| compound | space group | system | theory | volume [Å³/atom] |
|---|---|---|---|---|
| HfZrGe2O8 | I-4 | -1% uniaxial strain along [110] | DFT (PBE) | 10.6 |
| LiHNb2O6 | R3 | - | WC | 9.7 |
| HfCo5NiGe6 | Cmm2 | - | MACE-MPA-0 (machine-learned potential) | 13.4 |
| IrAg | P-6m2 | - | revPBE | 16.2 |
| niobium phosphide | I4_1md | -3% biaxial strain parallel to (110) | DFT (PBEsol) | 14.8 |
| ZrW2MoN4 | P2/m | +1.6% uniaxial deformation along [100] | SevenNet-0 (machine-learned potential) | 10.7 |
| Ti4TaNb2Al9 | Pmmm | - | PET-OMat-S (machine-learned potential) | 16.4 |
| Ga2AsSb | Pmm2 | +1% biaxial strain in the (001) plane | DFT (PBE) | 27.2 |